Q: What does binary-encounter-Bethe (BEB) theory on Hartree-Fock orbitals with an ωB97M-V threshold give for gaseous AsHMe (name: hydrido(methyl)arsenic) (remark: not checked against measurements)?
A: The total ionisation cross section σ_ion for 70 eV electrons is 7.54 Å², the total ionisation cross section σ_ion for 100 eV electrons is 7.04 Å², the total ionisation cross section σ_ion for 200 eV electrons is 5.26 Å², the total ionisation cross section σ_ion for 500 eV electrons is 2.94 Å² and the total ionisation cross section σ_ion for 1000 eV electrons is 1.75 Å².

Task: estimate the binary-encounter-Bethe (BEB) theory on Hartree-Fock orbitals with an ωB97M-V threshold result for gaseous TeH(OSiMe3) (name: hydrido(trimethylsiloxo)tellurium) (remark: not checked against measurements).
Answer: total ionisation cross section σ_ion for 70 eV electrons 18.1 Å², total ionisation cross section σ_ion for 100 eV electrons 17.4 Å², total ionisation cross section σ_ion for 200 eV electrons 13.5 Å², total ionisation cross section σ_ion for 500 eV electrons 7.76 Å² and total ionisation cross section σ_ion for 1000 eV electrons 4.67 Å²

Task: estimate the binary-encounter-Bethe (BEB) theory on Hartree-Fock orbitals with an ωB97M-V threshold result for gaseous TeHBr (name: bromohydridotellurium) (remark: not checked against measurements).
Answer: total ionisation cross section σ_ion for 70 eV electrons 9.49 Å², total ionisation cross section σ_ion for 100 eV electrons 8.69 Å², total ionisation cross section σ_ion for 200 eV electrons 6.31 Å², total ionisation cross section σ_ion for 500 eV electrons 3.46 Å² and total ionisation cross section σ_ion for 1000 eV electrons 2.04 Å²

Task: estimate the binary-encounter-Bethe (BEB) theory on Hartree-Fock orbitals with an ωB97M-V threshold result for gaseous OtBu (name: tert-butoxyl radical) (remark: not checked against measurements).
Answer: total ionisation cross section σ_ion for 70 eV electrons 11.3 Å², total ionisation cross section σ_ion for 100 eV electrons 11.3 Å², total ionisation cross section σ_ion for 200 eV electrons 9.18 Å², total ionisation cross section σ_ion for 500 eV electrons 5.49 Å² and total ionisation cross section σ_ion for 1000 eV electrons 3.35 Å²

Q: What does binary-encounter-Bethe (BEB) theory on Hartree-Fock orbitals with an ωB97M-V threshold give for gaseous AlCl2(NHtBu) (name: (tert-butylamido)dichloroaluminium) (remark: not checked against measurements)?
A: The total ionisation cross section σ_ion for 70 eV electrons is 20.9 Å², the total ionisation cross section σ_ion for 100 eV electrons is 20.3 Å², the total ionisation cross section σ_ion for 200 eV electrons is 16.0 Å², the total ionisation cross section σ_ion for 500 eV electrons is 9.27 Å² and the total ionisation cross section σ_ion for 1000 eV electrons is 5.59 Å².

Task: estimate the binary-encounter-Bethe (BEB) theory on Hartree-Fock orbitals with an ωB97M-V threshold result for gaseous MoCl2(CO) (name: carbonyldichloromolybdenum) (remark: not checked against measurements; Hartree-Fock's electronic state may differ from DFT's; a ground state's spin is unsure).
Answer: total ionisation cross section σ_ion for 70 eV electrons 13.2 Å², total ionisation cross section σ_ion for 100 eV electrons 12.9 Å², total ionisation cross section σ_ion for 200 eV electrons 10.4 Å², total ionisation cross section σ_ion for 500 eV electrons 6.13 Å² and total ionisation cross section σ_ion for 1000 eV electrons 3.73 Å²

Task: estimate the binary-encounter-Bethe (BEB) theory on Hartree-Fock orbitals with an ωB97M-V threshold result for gaseous TeH(iPr) (name: hydrido(isopropyl)tellurium) (remark: not checked against measurements).
Answer: total ionisation cross section σ_ion for 70 eV electrons 13.7 Å², total ionisation cross section σ_ion for 100 eV electrons 12.9 Å², total ionisation cross section σ_ion for 200 eV electrons 9.78 Å², total ionisation cross section σ_ion for 500 eV electrons 5.54 Å² and total ionisation cross section σ_ion for 1000 eV electrons 3.31 Å²

Q: What does binary-encounter-Bethe (BEB) theory on Hartree-Fock orbitals with an ωB97M-V threshold give for gaseous WF (name: tungsten monofluoride) (remark: not checked against measurements; its ionization threshold is unsure; Hartree-Fock's electronic state may differ from DFT's)?
A: The total ionisation cross section σ_ion for 70 eV electrons is 6.64 Å², the total ionisation cross section σ_ion for 100 eV electrons is 6.48 Å², the total ionisation cross section σ_ion for 200 eV electrons is 5.28 Å², the total ionisation cross section σ_ion for 500 eV electrons is 3.21 Å² and the total ionisation cross section σ_ion for 1000 eV electrons is 1.98 Å².

Q: What does binary-encounter-Bethe (BEB) theory on Hartree-Fock orbitals with an ωB97M-V threshold give for gaseous SnCl2(NHMe2) (name: dichloro(dimethylamine)tin) (remark: not checked against measurements)?
A: The total ionisation cross section σ_ion for 70 eV electrons is 17.9 Å², the total ionisation cross section σ_ion for 100 eV electrons is 17.2 Å², the total ionisation cross section σ_ion for 200 eV electrons is 13.2 Å², the total ionisation cross section σ_ion for 500 eV electrons is 7.59 Å² and the total ionisation cross section σ_ion for 1000 eV electrons is 4.56 Å².

Q: What does binary-encounter-Bethe (BEB) theory on Hartree-Fock orbitals with an ωB97M-V threshold give for gaseous SiH2(PH3) (name: dihydrido(phosphine)silicon) (remark: not checked against measurements)?
A: The total ionisation cross section σ_ion for 70 eV electrons is 9.47 Å², the total ionisation cross section σ_ion for 100 eV electrons is 8.65 Å², the total ionisation cross section σ_ion for 200 eV electrons is 6.27 Å², the total ionisation cross section σ_ion for 500 eV electrons is 3.43 Å² and the total ionisation cross section σ_ion for 1000 eV electrons is 2.02 Å².

Q: What does binary-encounter-Bethe (BEB) theory on Hartree-Fock orbitals with an ωB97M-V threshold give for gaseous RuO2I (name: iododioxoruthenium) (remark: not checked against measurements; Hartree-Fock's electronic state may differ from DFT's)?
A: The total ionisation cross section σ_ion for 70 eV electrons is 11.0 Å², the total ionisation cross section σ_ion for 100 eV electrons is 10.8 Å², the total ionisation cross section σ_ion for 200 eV electrons is 8.80 Å², the total ionisation cross section σ_ion for 500 eV electrons is 5.31 Å² and the total ionisation cross section σ_ion for 1000 eV electrons is 3.26 Å².

Task: estimate the binary-encounter-Bethe (BEB) theory on Hartree-Fock orbitals with an ωB97M-V threshold result for gaseous GeEt4 (name: tetraethylgermane) (remark: not checked against measurements).
Answer: total ionisation cross section σ_ion for 70 eV electrons 26.3 Å², total ionisation cross section σ_ion for 100 eV electrons 25.3 Å², total ionisation cross section σ_ion for 200 eV electrons 19.7 Å², total ionisation cross section σ_ion for 500 eV electrons 11.4 Å² and total ionisation cross section σ_ion for 1000 eV electrons 6.85 Å²

Task: estimate the binary-encounter-Bethe (BEB) theory on Hartree-Fock orbitals with an ωB97M-V threshold result for gaseous SnMe3(OCH2CF3) (name: trimethyl(2,2,2-trifluoroethoxo)tin) (remark: not checked against measurements).
Answer: total ionisation cross section σ_ion for 70 eV electrons 19.3 Å², total ionisation cross section σ_ion for 100 eV electrons 19.4 Å², total ionisation cross section σ_ion for 200 eV electrons 16.2 Å², total ionisation cross section σ_ion for 500 eV electrons 9.89 Å² and total ionisation cross section σ_ion for 1000 eV electrons 6.11 Å²

Task: estimate the binary-encounter-Bethe (BEB) theory on Hartree-Fock orbitals with an ωB97M-V threshold result for gaseous Pt(CO)3 (name: tricarbonylplatinum) (remark: not checked against measurements; Hartree-Fock's electronic state may differ from DFT's).
Answer: total ionisation cross section σ_ion for 70 eV electrons 13.1 Å², total ionisation cross section σ_ion for 100 eV electrons 13.3 Å², total ionisation cross section σ_ion for 200 eV electrons 11.3 Å², total ionisation cross section σ_ion for 500 eV electrons 7.06 Å² and total ionisation cross section σ_ion for 1000 eV electrons 4.39 Å²

Q: What does binary-encounter-Bethe (BEB) theory on Hartree-Fock orbitals with an ωB97M-V threshold give for gaseous ZrCp(NH2)3 (name: triamido(cyclopentadienyl)zirconium) (remark: not checked against measurements; Hartree-Fock's electronic state may differ from DFT's)?
A: The total ionisation cross section σ_ion for 70 eV electrons is 22.7 Å², the total ionisation cross section σ_ion for 100 eV electrons is 22.2 Å², the total ionisation cross section σ_ion for 200 eV electrons is 17.8 Å², the total ionisation cross section σ_ion for 500 eV electrons is 10.5 Å² and the total ionisation cross section σ_ion for 1000 eV electrons is 6.37 Å².

Task: estimate the binary-encounter-Bethe (BEB) theory on Hartree-Fock orbitals with an ωB97M-V threshold result for gaseous SnBr2I (name: dibromoiodotin) (remark: not checked against measurements).
Answer: total ionisation cross section σ_ion for 70 eV electrons 16.3 Å², total ionisation cross section σ_ion for 100 eV electrons 15.0 Å², total ionisation cross section σ_ion for 200 eV electrons 10.9 Å², total ionisation cross section σ_ion for 500 eV electrons 6.01 Å² and total ionisation cross section σ_ion for 1000 eV electrons 3.54 Å²

Task: estimate the binary-encounter-Bethe (BEB) theory on Hartree-Fock orbitals with an ωB97M-V threshold result for gaseous SiCl3(NiPr2) (name: trichloro(diisopropylamino)silane) (remark: not checked against measurements).
Answer: total ionisation cross section σ_ion for 70 eV electrons 28.5 Å², total ionisation cross section σ_ion for 100 eV electrons 27.8 Å², total ionisation cross section σ_ion for 200 eV electrons 22.0 Å², total ionisation cross section σ_ion for 500 eV electrons 12.8 Å² and total ionisation cross section σ_ion for 1000 eV electrons 7.73 Å²

Q: What does binary-encounter-Bethe (BEB) theory on Hartree-Fock orbitals with an ωB97M-V threshold give for gaseous Zr(NH2)3(NMe2) (name: triamido(dimethylamido)zirconium) (remark: not checked against measurements; Hartree-Fock's electronic state may differ from DFT's)?
A: The total ionisation cross section σ_ion for 70 eV electrons is 20.0 Å², the total ionisation cross section σ_ion for 100 eV electrons is 19.6 Å², the total ionisation cross section σ_ion for 200 eV electrons is 15.7 Å², the total ionisation cross section σ_ion for 500 eV electrons is 9.32 Å² and the total ionisation cross section σ_ion for 1000 eV electrons is 5.67 Å².

Task: estimate the binary-encounter-Bethe (BEB) theory on Hartree-Fock orbitals with an ωB97M-V threshold result for gaseous SOI2 (name: diiodooxosulfur) (remark: not checked against measurements).
Answer: total ionisation cross section σ_ion for 70 eV electrons 14.1 Å², total ionisation cross section σ_ion for 100 eV electrons 13.2 Å², total ionisation cross section σ_ion for 200 eV electrons 9.99 Å², total ionisation cross section σ_ion for 500 eV electrons 5.65 Å² and total ionisation cross section σ_ion for 1000 eV electrons 3.37 Å²

Task: estimate the binary-encounter-Bethe (BEB) theory on Hartree-Fock orbitals with an ωB97M-V threshold result for gaseous Ru(allyl)Cl(CO) (name: (allyl)(carbonyl)chlororuthenium) (remark: not checked against measurements; Hartree-Fock's electronic state may differ from DFT's).
Answer: total ionisation cross section σ_ion for 70 eV electrons 17.4 Å², total ionisation cross section σ_ion for 100 eV electrons 17.2 Å², total ionisation cross section σ_ion for 200 eV electrons 14.0 Å², total ionisation cross section σ_ion for 500 eV electrons 8.39 Å² and total ionisation cross section σ_ion for 1000 eV electrons 5.13 Å²

Task: estimate the binary-encounter-Bethe (BEB) theory on Hartree-Fock orbitals with an ωB97M-V threshold result for gaseous BHCl (name: chlorohydridoboron) (remark: not checked against measurements).
Answer: total ionisation cross section σ_ion for 70 eV electrons 5.52 Å², total ionisation cross section σ_ion for 100 eV electrons 5.25 Å², total ionisation cross section σ_ion for 200 eV electrons 4.02 Å², total ionisation cross section σ_ion for 500 eV electrons 2.29 Å² and total ionisation cross section σ_ion for 1000 eV electrons 1.37 Å²

Q: What does binary-encounter-Bethe (BEB) theory on Hartree-Fock orbitals with an ωB97M-V threshold give for gaseous InMe3(py) (name: trimethyl(pyridine)indium) (remark: not checked against measurements)?
A: The total ionisation cross section σ_ion for 70 eV electrons is 25.2 Å², the total ionisation cross section σ_ion for 100 eV electrons is 24.6 Å², the total ionisation cross section σ_ion for 200 eV electrons is 19.7 Å², the total ionisation cross section σ_ion for 500 eV electrons is 11.7 Å² and the total ionisation cross section σ_ion for 1000 eV electrons is 7.16 Å².

Q: What does binary-encounter-Bethe (BEB) theory on Hartree-Fock orbitals with an ωB97M-V threshold give for gaseous TeH (name: tellurium monohydride) (remark: not checked against measurements)?
A: The total ionisation cross section σ_ion for 70 eV electrons is 5.68 Å², the total ionisation cross section σ_ion for 100 eV electrons is 5.10 Å², the total ionisation cross section σ_ion for 200 eV electrons is 3.61 Å², the total ionisation cross section σ_ion for 500 eV electrons is 1.94 Å² and the total ionisation cross section σ_ion for 1000 eV electrons is 1.13 Å².

Q: What does binary-encounter-Bethe (BEB) theory on Hartree-Fock orbitals with an ωB97M-V threshold give for gaseous NbBr3 (name: niobium tribromide) (remark: not checked against measurements; Hartree-Fock's electronic state may differ from DFT's)?
A: The total ionisation cross section σ_ion for 70 eV electrons is 15.7 Å², the total ionisation cross section σ_ion for 100 eV electrons is 14.8 Å², the total ionisation cross section σ_ion for 200 eV electrons is 11.2 Å², the total ionisation cross section σ_ion for 500 eV electrons is 6.38 Å² and the total ionisation cross section σ_ion for 1000 eV electrons is 3.82 Å².